Computed values

| formula | system | theory | remark | result |
|---|---|---|---|---|
| reaction AlCpCl* → AlCl* + (Cp)* on Al/Cu-terminated θ-CuAl2(101) | - | harmonic transition-state theory on r2SCAN+rVV10//rev-vdW-DF2 | the same calculation in rev-vdW-DF2 missed its lab check on barriers | log10 kf(200 °C) in s⁻¹ 8.6; log10 kf(300 °C) in s⁻¹ 9.3; log10 kf(400 °C) in s⁻¹ 9.7; log10(k_rev/s⁻¹) at 300 °C, per site at unit coverages 8.8 |
| elementary step HCOOH* → HCO* + OH* over Mo(321) in the presence of 3.0 preadsorbed (CH3)3CN species per nm² | surface cell area 1.67 nm² | harmonic transition-state theory on optB88-vdW//rev-vdW-DF2 | the same calculation in rev-vdW-DF2 missed its lab check on clean surfaces' barriers; the layer rearranges into a lower form than its reference; the layer has a lower arrangement that the search missed; counts from the reactant's rearranged layer; the top may be too high, as its layer is in a higher form than the reactant's; the search may have missed a lower arrangement of the layer | log10 kf(200 °C) in s⁻¹ 9.7; log10 kf(300 °C) in s⁻¹ 10.4; log10 kf(400 °C) in s⁻¹ 10.8 |
| reaction Rh(EtCp)(chd)* + O* → Rh(EtCp)* + cyclo[CH(O)CHCH2CH2CHCH]* on Rh(100) | chd: 1,3-cyclohexadiene | harmonic transition-state theory on rev-vdW-DF2 | this method missed its lab check on barriers; the path may rise further; only an estimate, as no saddle converged | log10 of the forward rate coefficient in s⁻¹ per surface site at 200 °C, for unit coverages of the reactants 6.9; log10 of the forward rate coefficient in s⁻¹ per surface site at 300 °C, for unit coverages of the reactants 7.9; log10 of the forward rate coefficient in s⁻¹ per surface site at 400 °C, for unit coverages of the reactants 8.6; log10(k_rev/s⁻¹) at 300 °C, per site at unit coverages -7.8 |
| reaction Ir(MeCp)(chd)* → Ir(MeCp)* + chd* on Ir(211) precovered with 7.7 O per nm² | 1.82 nm² cell, chd: 1,3-cyclohexadiene | harmonic transition-state theory on r2SCAN+rVV10//rev-vdW-DF2 | the same calculation in rev-vdW-DF2 missed its lab check on clean surfaces' barriers; an adsorbate's ring lies on the surface, and has nearly left its metal; an adsorbed state may be short-lived; the barrier may be far too high, as the path may not begin at the reactant's lowest pose; DFT didn't follow the whole path; may be too fast, as any rise to the separated fragments isn't counted | log10 kf(200 °C) in s⁻¹ 0.8; log10 kf(300 °C) in s⁻¹ 3.1; log10 kf(400 °C) in s⁻¹ 4.8 |
| reaction Ru(dmpd)2* → Ru(CH3C(CH)CHC(CH2)CH3)(dmpd)* + H* on Ru(0001) precovered with 7.5 O per nm² | 1.59 nm² cell, dmpd: 2,4-dimethylpentadienyl | harmonic transition-state theory on RPBE//rev-vdW-DF2 | may be too fast, as any rise to the separated fragments isn't counted; the reactant is unbound in this method, so this means little | log10 kf(200 °C) in s⁻¹ 2.8; log10 kf(300 °C) in s⁻¹ 4.7; log10 kf(400 °C) in s⁻¹ 6.0 |
| Si2Cl6* → SiCl2SiCl3* + Cl* on Si-terminated Mo3Si(110) with 7.4 Cl nm⁻² preadsorbed | surface cell area 1.35 nm² | harmonic transition-state theory on r2SCAN+rVV10//rev-vdW-DF2 | the same calculation in rev-vdW-DF2 missed its lab check on clean surfaces' barriers; the barrier may be too high, as the path starts above the reactants' lowest state; the layer rearranges into a higher form than its reference, and a lower one may exist; may be too fast, as any rise to the separated fragments isn't counted | log10 kf(200 °C) in s⁻¹ -13.4; log10 kf(300 °C) in s⁻¹ -9.1; log10 kf(400 °C) in s⁻¹ -6.0; log₁₀ of the reaction probability per gas-surface collision at 300 °C, without blocking by the layer -22.1 |
| reaction MoH(Cp)* → Mo(Cp)* + H* on Mo/Si-terminated tetragonal MoSi2(110) | - | harmonic transition-state theory on r2SCAN+rVV10//rev-vdW-DF2 | the same calculation in rev-vdW-DF2 missed its lab check on barriers | log10 kf(200 °C) in s⁻¹ 4.9; log10 kf(300 °C) in s⁻¹ 6.6; log10 kf(400 °C) in s⁻¹ 7.9; log10(k_rev/s⁻¹) at 300 °C, per site at unit coverages 13.1 |
| dissociation of adsorbed cyclo[CH2CH2CH2CHCH] into cyclo[CH2CH2CHCHCH]* and H* on Hf/N-terminated HfN(100) | - | harmonic transition-state theory on optB88-vdW//rev-vdW-DF2 | the same calculation in rev-vdW-DF2 missed its lab check on barriers | log10 kf(200 °C) in s⁻¹ 5.7; log10 kf(300 °C) in s⁻¹ 7.0; log10 kf(400 °C) in s⁻¹ 7.9; log10(k_rev/s⁻¹) at 300 °C, per site at unit coverages 3.6; log10 of the reaction probability per gas-surface collision at 300 °C 0.0 |